{"formula": "NbSi4C5", "sg": "P3m1, No. 156", "xc": "HSE06", "density of states within about 0.4 eV of the Fermi level [states/eV per atom]": 0.173}
{"formula": "CaAg2IrF8", "sg": "P2/m", "xc": "r²SCAN+D3(BJ)-ATM", "density of states within about 0.4 eV of the Fermi level [states/eV per atom]": 0.352, "spin polarisation near the Fermi level [%]": -49.95, "largest spin moment on one atom [μB]": 0.431}
{"formula": "ScFe4P2", "sg": "P42/mnm", "case": "Pt substituting for Fe, 1 in 16", "xc": "rMS-RPBEl", "density of states within about 0.4 eV of the Fermi level [states/eV per atom]": 0.694, "spin polarisation near the Fermi level [%]": -22.67, "net spin moment of the cell [μB]": 33.26, "largest spin moment on one atom [μB]": 2.445}
{"formula": "Pd14CrTe", "sg": "P4/mmm, No. 123", "case": "neutral vacant Pd site (Va_Pd) (site 4 of 5), 32-atom host supercell", "xc": "r²SCAN+rVV10", "density of states within about 0.4 eV of the Fermi level [states/eV per atom]": 1.117, "spin polarisation near the Fermi level [%]": 21.63, "largest spin moment on one atom [μB]": 3.481}
{"formula": "Al2Ga2SrBa", "sg": "P4mm, No. 99", "case": "neutral vacant Ga site (Va_Ga) (site 2 of 2), 24-atom host supercell", "xc": "M06-SX", "density of states within about 0.4 eV of the Fermi level [states/eV per atom]": 0.301}
{"formula": "AlGa8Pd6", "sg": "R-3, No. 148", "xc": "MGGAC", "density of states within about 0.4 eV of the Fermi level [states/eV per atom]": 0.241}
{"formula": "BaAu2GaAl", "sg": "Cmme", "xc": "HSE06", "density of states within about 0.4 eV of the Fermi level [states/eV per atom]": 0.472}
{"formula": "Ga5IrZr", "sg": "P4/mmm, No. 123", "case": "neutral antisite Ir on the Ga sublattice (Ir_Ga) (12-fold site), 28-atom host supercell", "xc": "HSE06", "density of states within about 0.4 eV of the Fermi level [states/eV per atom]": 0.235}
{"formula": "AuTi3N", "sg": "Pm-3m, No. 221", "xc": "r²SCAN+rVV10", "density of states within about 0.4 eV of the Fermi level [states/eV per atom]": 0.647, "spin polarisation near the Fermi level [%]": 38.87, "largest spin moment on one atom [μB]": 0.265}
{"formula": "beta-YbLaS3", "case": "La-site Sr (Sr_La), substituted fraction x = 1/6", "xc": "HSE06", "density of states within about 0.4 eV of the Fermi level [states/eV per atom]": 0.560}
{"formula": "NbMo2CrN4", "sg": "P3m1", "case": "Sb substituting for Nb, 1 in 4", "xc": "PBEsol", "density of states within about 0.4 eV of the Fermi level [states/eV per atom]": 0.461}
{"formula": "Sc8As3Te3Se", "sg": "R-3m, No. 166", "xc": "LDA", "density of states within about 0.4 eV of the Fermi level [states/eV per atom]": 0.574}
{"formula": "NbGe2", "sg": "P3212", "case": "Mg substituting for Ge, 1 in 18", "xc": "r2SCAN", "density of states within about 0.4 eV of the Fermi level [states/eV per atom]": 0.325}
{"formula": "TaPd2", "sg": "Immm", "case": "As substituting for Pd, 1 in 18", "xc": "HSE06", "density of states within about 0.4 eV of the Fermi level [states/eV per atom]": 0.401}
{"formula": "NbTaTi2C4", "sg": "R-3m, No. 166", "case": "neutral antisite Ti on the Ta sublattice (Ti_Ta), 32-atom host supercell", "xc": "LAK", "density of states within about 0.4 eV of the Fermi level [states/eV per atom]": 0.270}
{"formula": "TiZrMn4Se8", "sg": "P-1, No. 2", "xc": "r2SCAN", "density of states within about 0.4 eV of the Fermi level [states/eV per atom]": 0.293, "spin polarisation near the Fermi level [%]": 75.01, "largest spin moment on one atom [μB]": 4.341, "energy of mixing from Mn2TiSe4 and Mn2ZrSe4 in the C2/m structure [meV/atom]": 5.052}